Computed values

crystal	space group	theory	remark	result
Al5GaN5P	#146	DFT (r2SCAN)	-	hole effective mass (harmonic mean over directions) 0.791 m₀; Voigt–Reuss–Hill shear modulus 102.3 GPa; Hill-averaged Young's modulus 256.7 GPa; elastic tensor component C11 330.2 GPa; elastic tensor component C12 120.4 GPa
BiCa2Li2Sb	#187	rVV10	doubtful: the gap is so narrow that the bands may be inverted	hole effective mass (harmonic mean over directions) 0.141 m₀
BaHLiO	#129	r2SCAN+D4	doubtful	hole effective mass (harmonic mean over directions) 0.991 m₀
Ac2INSe	#12	DFT (PBEsol)	-	hole effective mass (harmonic mean over directions) 1.560 m₀
ordered SrAs0.25P2.75	#1	DFT (PBEsol)	-	hole effective mass (harmonic mean over directions) 0.667 m₀; Voigt–Reuss–Hill shear modulus 19.31 GPa; Hill-averaged Young's modulus 50.05 GPa; Poisson's ratio (Voigt–Reuss–Hill average) 0.296; longitudinal acoustic velocity (polycrystalline average) 4.361 km s⁻¹
ordered CdAs1.5P0.5	#5	TASK	doubtful	hole effective mass (harmonic mean over directions) 0.765 m₀
Br6CuHfLi	#146	DFT (r2SCAN)	-	hole effective mass (harmonic mean over directions) 1.946 m₀; highest Γ-point phonon frequency of the simulation cell 245.3 cm^-1
GaO4Ta	#65	DFT (r2SCAN)	-	hole effective mass (harmonic mean over directions) 1.735 m₀
CsRb2Au3	P4/mmm	DFT (PBEsol)	doubtful: the gap is so narrow that the bands may be inverted	hole effective mass (harmonic mean over directions) 0.131 m₀
CsRbLa2O4	P-6m2	MS-PBEl	doubtful	hole effective mass (harmonic mean over directions) 1.732 m₀
Na3NbSe4	#217	r2SCAN-L	-	hole effective mass (harmonic mean over directions) 0.703 m₀
Br4Cs2InTl	#10	DFT (r2SCAN)	doubtful	hole effective mass (harmonic mean over directions) 1.466 m₀
NaScTe2	#160	TASK	doubtful	hole effective mass (harmonic mean over directions) 0.374 m₀
ordered InP0.875As0.125	#160	DFT (r2SCAN)	-	hole effective mass (harmonic mean over directions) 0.195 m₀
Ba2Bi2O2S2Te	#12	DFT (r2SCAN)	doubtful	hole effective mass (harmonic mean over directions) 0.606 m₀
AgRbS4Sc2	#187	DFT (PBEsol)	doubtful: two programs disagree under PBEsol	hole effective mass (harmonic mean over directions) 1.367 m₀